Crystal; Symmetry; Functional; Result; experiment
Na3Ca3GaP4; P63mc; r²SCAN; "energy above the convex hull 0.0 meV/atom; cohesive energy E_c 3.32 eV per atom; density 2.50 g/cm3"; Na3Ca3GaP4 (phase not stated): density 2.48 g/cm³ (200 K, hexagonal, X-ray density)
reznitskyite (CaMgVO4F); -; r²SCAN; constant-volume specific heat (Cv, 298 K) 0.754 J g⁻¹ K⁻¹; -